DFT results

formula; space group; case; functional; remark; result
SrPt2S4; P2_1/m; -; r²SCAN; without LO-TO splitting; highest optical phonon frequency at Γ 469 cm^-1
TaNSe; R-3m; at 300 K; r2SCAN+rVV10; -; "lattice contribution to the thermal conductivity 23 W/(m K); lattice thermal conductivity without isotope scattering 24 W/(m K); lattice thermal conductivity at a grain size of 100 nm 12 W/(m K); phononic thermal diffusivity 11 mm²/s; C_V per unit volume 2.06 MJ/(m³ K); heat-capacity-weighted mean anharmonic linewidth relative to frequency (%) 0.59"